Simulation summary

Crystal & Symmetry & Case & Theory & Result \\
\hline
PtPd & I4₁/amd & - & WC & atomic volume 14.8 Å3/atom \\
Ti₂Ge & P6₃/mmc & at the lattice parameters of Ti₂Sn & DFT (LDA) & magnetic moment per atom 0.00 μB/atom \\
K₂Ag₂SeTe & P6̄m2 & - & HISS & calculated band gap 1.07 eV \\
Ru₃As₂ & P3̄m1 & - & DFT (LDA) & DOS within ~0.2 eV of EF 0.658 states/eV per atom \\